Calculated properties

r²SCAN+U+rVV10 gives cesium potassium chromium fluoride (Cs2KCrF5) (I4/mmm) a largest atomic moment of 2.95 μB, a magnetisation of 0.00 T and a lead of parallel spins over the best other order of -59 meV per magnetic atom.
G0W0@r²SCAN, before the exciton predicts that aragonite-type PrBO3 (remark: 4f levels left out) has a calculated band gap by G0W0, before the exciton of 7.55 eV.